First-principles data

When Be2TeS (I-42d, No. 122) is calculated with r2SCAN, the strongest Raman line is 504 cm-1, the strongest Raman line percent of area is 54, the strongest Raman line efficiency is 920 ×10⁻⁹ per cm per sr, the total Raman efficiency is 1700 ×10⁻⁹ per cm per sr and the mean electronic permittivity is 6.17.
When MgHgZn2S4 (magnesium mercury zinc sulfide) (I-42m, No. 121) is calculated with r2SCAN, the strongest Raman line is 53 cm-1, the strongest Raman line percent of area is 31, the strongest Raman line efficiency is 390 ×10⁻⁹ per cm per sr, the total Raman efficiency is 1300 ×10⁻⁹ per cm per sr and the mean electronic permittivity is 5.52.
When chalcopyrite Ga2AsP is calculated with r2SCAN, the strongest Raman line is 264 cm-1, the strongest Raman line percent of area is 25, the strongest Raman line efficiency is 610 ×10⁻⁹ per cm per sr, the total Raman efficiency is 2400 ×10⁻⁹ per cm per sr and the mean electronic permittivity is 10.34.
We ran r2SCAN on Zn4Se3S (P-43m, No. 215) and found that its strongest Raman line is 200 cm-1, its strongest Raman line percent of area is 63, its strongest Raman line efficiency is 44 ×10⁻⁹ per cm per sr, its total Raman efficiency is 70 ×10⁻⁹ per cm per sr and its mean electronic permittivity is 6.15.
When cubic Na3PSe4 (I-43m) is calculated with r2SCAN, the strongest Raman line is 225 cm-1, the strongest Raman line percent of area is 53, the strongest Raman line efficiency is 1600 ×10⁻⁹ per cm per sr, the total Raman efficiency is 3000 ×10⁻⁹ per cm per sr and the mean electronic permittivity is 4.71.
When PKU-5 (Al4B6O15) is calculated with r2SCAN, the strongest Raman line is 402 cm-1, the strongest Raman line percent of area is 16, the strongest Raman line efficiency is 7.4 ×10⁻⁹ per cm per sr, the total Raman efficiency is 47 ×10⁻⁹ per cm per sr and the mean electronic permittivity is 2.58.
We ran r2SCAN on beryllium oxide (P42/mnm, No. 136) and found that its strongest Raman line is 520 cm-1, its strongest Raman line percent of area is 50, its strongest Raman line efficiency is 11 ×10⁻⁹ per cm per sr, its total Raman efficiency is 21 ×10⁻⁹ per cm per sr and its mean electronic permittivity is 2.88. In experiments on BeO (P63mc), the electronic permittivity is 3 (optical dielectric constant).
We ran r2SCAN+rVV10 and r2SCAN on zinc-blende MgSe (F-43m) and found that its strongest Raman line is 277 cm-1, its strongest Raman line percent of area is 100, its strongest Raman line efficiency is 30 ×10⁻⁹ per cm per sr, its total Raman efficiency is 30 ×10⁻⁹ per cm per sr and its mean electronic permittivity is 4.24. As measured, MgSe (rock-salt, Fm-3m) has an electronic permittivity of 5.95.
We ran r2SCAN on Ga7AlO12 (gallium aluminum oxide) (P-1, No. 2) and found that its strongest Raman line is 773 cm-1, its strongest Raman line percent of area is 19, its strongest Raman line efficiency is 26 ×10⁻⁹ per cm per sr, its total Raman efficiency is 140 ×10⁻⁹ per cm per sr and its mean electronic permittivity is 3.66.
When Zn2SnS4 (zinc tin sulfide) (I-42m, No. 121) is calculated with r2SCAN, the strongest Raman line is 344 cm-1, the strongest Raman line percent of area is 47, the strongest Raman line efficiency is 2000 ×10⁻⁹ per cm per sr, the total Raman efficiency is 4200 ×10⁻⁹ per cm per sr and the mean electronic permittivity is 5.66.
When Y3GaO6 (yttrium gallium oxide) (Cmc21, No. 36) is calculated with r2SCAN, the strongest Raman line is 648 cm-1, the strongest Raman line percent of area is 16, the strongest Raman line efficiency is 42 ×10⁻⁹ per cm per sr, the total Raman efficiency is 260 ×10⁻⁹ per cm per sr and the mean electronic permittivity is 3.84.
When Na3Ca3AlP4 (sodium calcium aluminum phosphide) (P63mc, No. 186) is calculated with r2SCAN, the strongest Raman line is 159 cm-1, the strongest Raman line percent of area is 51, the strongest Raman line efficiency is 960 ×10⁻⁹ per cm per sr, the total Raman efficiency is 1900 ×10⁻⁹ per cm per sr and the mean electronic permittivity is 6.35.
When magnesium indium telluride (I-4, No. 82) is calculated with r2SCAN+rVV10 and r2SCAN, the strongest Raman line is 95 cm-1, the strongest Raman line percent of area is 50, the strongest Raman line efficiency is 10000 ×10⁻⁹ per cm per sr, the total Raman efficiency is 21000 ×10⁻⁹ per cm per sr and the mean electronic permittivity is 7.54.
We ran r2SCAN+rVV10 and r2SCAN on silicon monotelluride (Cm, No. 8) and found that its strongest Raman line is 80 cm-1, its strongest Raman line percent of area is 90, its strongest Raman line efficiency is 360000 ×10⁻⁹ per cm per sr, its total Raman efficiency is 400000 ×10⁻⁹ per cm per sr and its mean electronic permittivity is 10.32.
We ran r2SCAN on Mg3Ti2O7 (magnesium titanium oxide) (Cmc21, No. 36) and found that its strongest Raman line is 220 cm-1, its strongest Raman line percent of area is 12, its strongest Raman line efficiency is 320 ×10⁻⁹ per cm per sr, its total Raman efficiency is 2800 ×10⁻⁹ per cm per sr and its mean electronic permittivity is 4.68.
When Heusler Ni2MnSn (Fm-3m, No. 225) is calculated with r2SCAN, the strongest Raman line is 141 cm-1.
We ran r2SCAN on LaTeF (P-6m2, No. 187) and found that its strongest Raman line is 112 cm-1, its strongest Raman line percent of area is 100, its strongest Raman line efficiency is 710 ×10⁻⁹ per cm per sr, its total Raman efficiency is 710 ×10⁻⁹ per cm per sr and its mean electronic permittivity is 7.06.
When orthorhombic gallium(III) selenide is calculated with r2SCAN+rVV10 and r2SCAN, the strongest Raman line is 143 cm-1, the strongest Raman line percent of area is 63, the strongest Raman line efficiency is 5100 ×10⁻⁹ per cm per sr, the total Raman efficiency is 8100 ×10⁻⁹ per cm per sr and the mean electronic permittivity is 6.97. In experiments on Ga2Se3 (phase not stated), the electronic permittivity is 8.9.
We ran r2SCAN+rVV10 and r2SCAN on MgHg2S3 (magnesium mercury sulfide) (Imm2, No. 44) and found that its strongest Raman line is 58 cm-1, its strongest Raman line percent of area is 47, its strongest Raman line efficiency is 2400 ×10⁻⁹ per cm per sr, its total Raman efficiency is 5300 ×10⁻⁹ per cm per sr and its mean electronic permittivity is 6.53.
We ran r2SCAN on Sr4HfO6 (strontium hafnium oxide) (R-3c, No. 167) and found that its strongest Raman line is 627 cm-1, its strongest Raman line percent of area is 23, its strongest Raman line efficiency is 18 ×10⁻⁹ per cm per sr, its total Raman efficiency is 77 ×10⁻⁹ per cm per sr and its mean electronic permittivity is 3.69.
We ran r2SCAN+rVV10 and r2SCAN on K2NaInAs2 (potassium sodium indium arsenide) (Ibam, No. 72) and found that its strongest Raman line is 168 cm-1, its strongest Raman line percent of area is 50, its strongest Raman line efficiency is 1200 ×10⁻⁹ per cm per sr, its total Raman efficiency is 2500 ×10⁻⁹ per cm per sr and its mean electronic permittivity is 6.56.
We ran r2SCAN on MgCdO2 (I-42d) and found that its strongest Raman line is 478 cm-1, its strongest Raman line percent of area is 37, its strongest Raman line efficiency is 46 ×10⁻⁹ per cm per sr, its total Raman efficiency is 130 ×10⁻⁹ per cm per sr and its mean electronic permittivity is 3.88.
When Li2In2SiS6 (Cc, No. 9) is calculated with r2SCAN, the strongest Raman line is 283 cm-1, the strongest Raman line percent of area is 7, the strongest Raman line efficiency is 160 ×10⁻⁹ per cm per sr, the total Raman efficiency is 2200 ×10⁻⁹ per cm per sr and the mean electronic permittivity is 4.68.
We ran r2SCAN+rVV10 and r2SCAN on Ge2OF4 (Cc, No. 9) and found that its strongest Raman line is 60 cm-1, its strongest Raman line percent of area is 13, its strongest Raman line efficiency is 46 ×10⁻⁹ per cm per sr, its total Raman efficiency is 340 ×10⁻⁹ per cm per sr and its mean electronic permittivity is 2.40.